First-principles data

* O₆PbSnSrTi (R3m): SCAN (remark: doubtful: it includes the strain energy of another functional's geometry) excess enthalpy over a mechanical mixture of R3m Pb₂TiSnO₆ and R3m Sr₂TiSnO₆ 4.311 meV/atom